Simulation summary

An In atom (neighbours O at 2.04, 2.09, 2.10 and 2.10 Å; nearest metal Zn at 3.21 Å; 4.87 Å from the defect) at an O vacancy (charge +1; the missing O was bonded to 1 Ga and 2 Zn; nearest metals Ga at 1.9 Å, Zn at 2.3 Å, Zn at 2.3 Å, Zn at 3.1 Å and In at 3.7 Å) in amorphous InGaZnO4 of low density (5.24 g/cm³) was studied in r2SCAN (remark: a learned potential made the glass; this form is never the stable one in HSE06), where its s-projected atomic spin population (PAW sphere) equals 0.002 electrons, its p-orbital spin population in the atom's PAW sphere equals 0.001 electrons and its d contribution to the atomic spin moment inside the PAW sphere equals 0.000 electrons.

An In atom (neighbours O at 2.07, 2.14, 2.14, 2.21 and 2.31 Å; nearest metal Ga at 2.96 Å; 5.26 Å from the defect) at an O vacancy (charge +1; the missing O was bonded to 1 In, 2 Ga and 1 Zn; nearest metals Ga at 1.8 Å, In at 1.9 Å, Ga at 2.1 Å, Zn at 2.5 Å and Zn at 3.5 Å) in amorphous oxide with a metal composition of In:Ga:Zn = 1:2:1 was studied in LAK on r²SCAN geometries (remark: a learned potential made the glass; this form is never the stable one in HSE06), where its s-projected atomic spin population (PAW sphere) equals 0.004 electrons, its p-orbital spin population in the atom's PAW sphere equals 0.002 electrons and its d contribution to the atomic spin moment inside the PAW sphere equals 0.001 electrons.

A Ga atom (neighbours O at 1.83, 1.83 and 1.87 Å; nearest metal Ga at 2.82 Å; 2.0 Å from the defect) with the most spin in its sphere at an O vacancy holding one H (charge 0; as H on metal; the missing O was bonded to 3 Ga; nearest metals Ga at 1.7 Å, Ga at 2.0 Å, Ga at 2.2 Å, Ga at 3.0 Å and Ga at 3.4 Å) in Ga2O3 in the amorphous state was studied in LAK on r²SCAN geometries (remark: a learned potential made the glass; this form is never the stable one in HSE06), where its s-projected atomic spin population (PAW sphere) equals 0.076 electrons, its p-orbital spin population in the atom's PAW sphere equals 0.079 electrons and its d contribution to the atomic spin moment inside the PAW sphere equals 0.015 electrons.

Within HSE06 on r²SCAN geometries, a Ga atom (neighbours O at 1.83, 1.92, 1.92 and 2.12 Å; nearest metal In at 2.94 Å; 1.5 Å from the defect) at an O vacancy (charge +1; the missing O was bonded to 2 Ga and 1 Zn; nearest metals Ga at 1.5 Å, Ga at 1.6 Å, Zn at 3.0 Å, Zn at 3.1 Å and Zn at 3.5 Å) in amorphous oxide with a metal composition of In:Ga:Zn = 1:3:6 (remark: a learned potential made the glass; this form is never the stable one in HSE06) is found to have a s-projected atomic spin population (PAW sphere) of 0.035 electrons, a p-orbital spin population in the atom's PAW sphere of 0.036 electrons and a d contribution to the atomic spin moment inside the PAW sphere of 0.012 electrons.